Computed values

Calculations on tetragonal gallium orthovanadate (GaVO₄) (I4₁/a, No. 88) with HISS yield a lowest optical phonon at the zone centre (negative if imaginary) of 47.34 cm⁻¹.

Calculations on tetragonal Ag₂GaBS₄ (I-4, No. 82) with DFT (LDA) yield a lowest optical phonon at the zone centre (negative if imaginary) of 34.25 cm⁻¹.